DFT results

Crystal	Symmetry	Method	Result
ZnAuCe	Pnma	r2SCAN	atomic volume 21.9 Å^3/atom
AlHg₂AgTe₄	Pmn2₁	HSE06+D3	total magnetic moment per atom 0.00 Bohr magnetons per atom